Calculated properties

PBEsol predicts that a (11-20)-oriented surface of BrCa2N in R-3m, No. 166 (7.3 Å thick layer) has a theoretical smallest direct gap of 1.318 eV.